Computed values

monoclinic tantalum palladium selenide (Ta4Pd3Se12) [C2/m] was studied in r²SCAN+rVV10, where its 4d orbital population per Pd atom (occupied states) equals 8.9, its Pd 4d-band center vs. E_F (occupied states) equals -3.94 eV, its 5d orbital population per Ta atom (occupied states) equals 3.8, its 4p orbital population per Se atom (occupied states) equals 4.3 and its Se 4p-band center vs. E_F (occupied states) equals -3.65 eV.
Within r2SCAN, Ca2Pt4InGe3 [P-4m2] is found to have an EFG tensor eigenvalue V_zz for Ca of 1.14 ×10²¹ V/m², an EFG asymmetry (Ca) of 0.36, a modulus of the calcium nuclear quadrupole coupling e²Qq/h of 1.12 MHz, a highest pure quadrupole resonance frequency of calcium of 0.237 MHz, an EFG tensor eigenvalue V_zz for In of -8.22 ×10²¹ V/m² and an EFG asymmetry (In) of 0.00.